formula  system  method  remark  quadrupole coupling C_Q of ⁷¹Ga [MHz]
melt-quenched amorphous InGaZnO4 (quench rate 270 K/ps)  Ga atom (bonded to 4 O and 1 H; to 4 O without the defect; 1.79 Å from the defect) at an O vacancy holding two H (charge 0; as two H on metals; the missing O was bonded to 2 In and 2 Zn; nearest metals Zn at 1.8 Å, Zn at 2.0 Å, In at 2.2 Å, Ga at 3.4 Å and Ga at 3.5 Å)  LAK on r²SCAN geometries  such values missed their lab check; a learned potential made the glass; includes a lasting rearrangement of the glass  14.9